Computed values

According to hybrid DFT (HSE06), an As-for-Al substitution (As_Al) in aluminium nitride (charge +1, spin 1/2, about Cs symmetry, nucleus: Al with 4 N at 1.88 to 1.90 Å, 8.01 Å from the atom with the most spin, mean of 2 alike) (remark: this charge is never the stable one) has a ²⁷Al C_Q of 1.76 MHz, an asymmetry parameter η of 0.74, a net spin within the atom's Voronoi cell of 0.002 electrons, an atomic s spin population ρ_s (PAW sphere) of 0.001 electrons and a spin-up minus spin-down p occupation in the atom's PAW sphere of 0.001 electrons.
At the PBEsol on HSE06 geometries level, a Cr-for-Al substitution (Cr_Al) in α-aluminum(III) oxide (charge +2, spin 1/2, about C1 symmetry, nucleus: Al with 6 O at 1.82 to 2.05 Å, 2.84 Å from the atom with the most spin) (remark: the sign means little, as η is near 1) shows a ²⁷Al C_Q of 2.66 MHz.
At the r²SCAN on HSE06 geometries level, the Al–H complex (Al_Zr–H_i) in monoclinic zirconium(IV) oxide (charge +1, spin 1/2, about C1 symmetry, nucleus: Al with 6 O at 1.88 to 2.17 Å, part of the defect, 2.95 Å from the atom with the most spin) (remark: a lower, rearranged state exists) shows a ²⁷Al C_Q of 6.60 MHz and a net spin within the atom's Voronoi cell of -0.003 electrons.
At the PBEsol on HSE06 geometries level, the Al–W complex (Al_Hf–W_Hf) in hafnium zirconate (#7) (polar orthorhombic phase, Hf and Zr in alternate (001) planes, charge 0, spin 1/2, about C1 symmetry, nucleus: Al with 6 O at 1.89 to 2.13 Å, part of the defect, 3.76 Å from the atom with the most spin) (remark: the sign means little, as η is near 1) shows a ²⁷Al C_Q of 2.80 MHz.
At the hybrid DFT (HSE06) level, the Al–Be complex (Al_Ga–Be_Ga) in β-gallium sesquioxide (#12) (charge 0, spin 1/2, on the Ga site with 4 O at a mean 1.84 Å and the Ga site with 6 O at a mean 2.00 Å, about C1 symmetry, nucleus: Al with 6 O at 1.88 to 2.00 Å, part of the defect, 4.68 Å from the atom with the most spin) shows a ²⁷Al C_Q of 2.33 MHz, an asymmetry parameter η of 0.18 and a net spin within the atom's Voronoi cell of 0.000 electrons.
According to r²SCAN on HSE06 geometries, the Al–Ti complex (Al_Si–Ti_Si) in β-trisilicon tetranitride (#176) (charge 0, spin 1/2, about C1 symmetry, nucleus: Al with 4 N at 1.81 to 1.90 Å, part of the defect, 1.9 Å from the atom with the most spin) has a ²⁷Al C_Q of 6.92 MHz and a net spin within the atom's Voronoi cell of -0.003 electrons.